Simulation summary

Task: estimate the r2SCAN meta-GGA result for AgIn4Ga [I4/mcm].
Answer: average Bader volume of Ag 22.1 Å3, average Bader volume of In 24.8 Å3 and average Bader volume of Ga 19.7 Å3

Q: What does r²SCAN+U+rVV10 give for Na6CoBr6Cl2 [R-3m]?
A: The magnetization M is 0.00 μB/atom.

Q: What does r²SCAN+rVV10 give for La4GaSbO [Cmcm]?
A: The number of electrons in occupied 2p states per O atom is 4.6 and the oxygen 2p band centre (filled states only, Fermi level at zero) is -5.25 eV.

Task: estimate the r2SCAN meta-GGA result for Hf3Ga2Al2 [Immm].
Answer: average interband dielectric loss factor ε″ over the 800–2500 nm band 27

Task: estimate the r²SCAN shifted to the HSE06 gap result for CaSnSi4O10 [P4/ncc].
Answer: n_o(589 nm) 1.72 and n_c(589 nm) 1.70

Q: What does r²SCAN+rVV10 give for Am4OBr6 [P6_3mc]?
A: The m_e* is 0.28 m_e.

Task: estimate the r2SCAN meta-GGA result for CrPd5S [P4/mmm].
Answer: plasma frequency 3.07 eV, root mean square (RMS) electron velocity on the Fermi surface 2.58 ×10⁵ m/s, ρ_0 × λ 14.8 ×10⁻¹⁶ Ω m², lowest plasma frequency ω_p 3.05 eV, maximum Drude plasma frequency 3.11 eV and ρλ along the most favorable axis 14.3 ×10⁻¹⁶ Ω m²

Q: What does r2SCAN meta-GGA give for Tl2AgScF6 [Fm-3m]?
A: The number of electrons in occupied 3d states per Sc atom is 1.0, the centre of gravity of the occupied Sc 3d states with respect to the top of the valence band is -4.77 eV, the number of electrons in occupied 2p states per F atom is 5.6 and the centre of gravity of the occupied F 2p states with respect to the top of the valence band is -3.93 eV.